formula, symmetry, case, theory, remark, result, measured
Sb2Se3, Fdd2, -, HSE06 + SOC, -, intrinsic a-axis conductivity normalised by the relaxation time τ at 300 K 0.00027 ×10¹⁸ per Ω m s; intrinsic a-axis conductivity normalised by the relaxation time τ at 600 K 0.046 ×10¹⁸ per Ω m s; intrinsic a-axis conductivity normalised by the relaxation time τ at 900 K 0.43 ×10¹⁸ per Ω m s; intrinsic electrical conductivity in the b direction divided by the relaxation time at 300 K 0.0018 ×10¹⁸ per Ω m s; intrinsic electrical conductivity in the b direction divided by the relaxation time at 600 K 0.24 ×10¹⁸ per Ω m s; intrinsic electrical conductivity in the b direction divided by the relaxation time at 900 K 1.7 ×10¹⁸ per Ω m s, -
Sr3CaRhO6, R-3c, -, DFT-HSE06, -, optical permittivity ε_opt 4.32; real part of the refractive index 2.08; optical anisotropy Δn 0.041; reflectance R (hν < E_g) 0.123; electronic part of the polarisability (α_el) 19.5 Å³ per formula unit, -
CdIn4Sb4Se, R3m, -, HSE06 + SOC, -, intrinsic Seebeck coefficient at 300 K with DOS scattering -165 μV/K; intrinsic Seebeck coefficient at 600 K with DOS scattering -96 μV/K; intrinsic Seebeck coefficient at 900 K with DOS scattering -73 μV/K, -
zirconium ruthenium telluride Zr6RuTe2, P-62m, -, PBEsol + SOC, -, "relative increase in electrical resistivity with temperature at 300 K 0.35 % per K; 77 K resistivity 9.8 uOhm cm; lowest 8 nm nanowire resistivity among the three axes at 300 K 30 uOhm cm; current-weighted carrier mean free path ℓ (300 K) 3.2 nm; transport relaxation time τ_tr (Drude model, 300 K) 7.4 fs; electronic part of the thermal conductivity at 300 K derived from the electrical resistivity via the W–F law 13 W/(m K)", -
Sr6YGa(BO3)6, R-3, hole-type charge carriers, HSE06 + SOC, "The holes are so heavy that they may hop rather than move in bands, which the calculation assumes", maximum PF/τ at 300 K 5.6 ×10¹⁰ W/(m K² s); maximum PF/τ at 600 K 6.1 ×10¹⁰ W/(m K² s); maximum PF/τ at 900 K 5.7 ×10¹⁰ W/(m K² s), -
SrCaAl2Si2N6, P1, electrons, HSE06 + SOC, -, Seebeck coefficient at 900 K and a carrier concentration of 1e+18 cm⁻³ -736 μV/K; Seebeck coefficient at 900 K and a carrier concentration of 1e+19 cm⁻³ -537 μV/K; Seebeck coefficient at 900 K and a carrier concentration of 1e+20 cm⁻³ -341 μV/K; Seebeck coefficient at 900 K and a carrier concentration of 1e+21 cm⁻³ -160 μV/K, -
fibrous red phosphorus (P), -, -, r²SCAN and r²SCAN+rVV10, -, total (electronic + ionic) dielectric constant 8.1, P (phase not stated): static permittivity 4.1
strontium magnesium fluoride Sr4Mg3F14, P-62m, -, DFT-r2SCAN, -, highest polar longitudinal optical phonon frequency 580 1/cm, -